Simulation summary

| crystal | system | theory | remark | result |
|---|---|---|---|---|
| In-Zn-O in the amorphous phase (In:Zn at. ratio 1:5) | H atom (of a hydroxyl; nearest O at 0.977 and 2.88 Å; its O has Zn at 2.01 Å (which has 4 O), Zn at 2.03 Å (4 O), Zn at 2.10 Å (4 O)) at interstitial H (charge -1; as a hydroxyl; nearest metals In at 2.3 Å, Zn at 2.4 Å, Zn at 2.5 Å, Zn at 2.5 Å and Zn at 2.6 Å) | LAK on r²SCAN geometries | such values missed their lab check, which had only other elements; a learned potential made the glass; metals trap two of the electrons, and in HSE06 such forms are almost never as stable as charge +1 | ²H quadrupole coupling constant C_Q 0.260 MHz; asymmetry parameter of the nuclear quadrupole interaction 0.04 |
| alpha-alumina | C in an interstitial position, charge +3, spin 1/2, about C1 symmetry, nucleus: O with 4 Al at 1.86 to 1.98 Å, 2.44 Å from the atom with the most spin | HSE06 | a lower, rearranged state exists | p-orbital spin population in the atom's PAW sphere 0.029 electrons |
| Si at the Σ3 (112)[1-10] symmetric tilt grain boundary in fcc Al | one solute atom per 0.78 nm² | RPBE | the same calculation in r2SCAN missed its lab check | E_seg at the most favorable segregation site, relative to a substitutional site in bulk Al (negative if bound) -0.17 eV |
| CH2I⁻ formation by electron attachment to gas-phase CH2BrI with loss of a neutral bromine atom | - | B2GP-PLYP-D3(BJ)//ωB97X-D3(BJ) | not checked against measurements | reaction threshold energy from thermochemistry at 0 K 1.67 eV |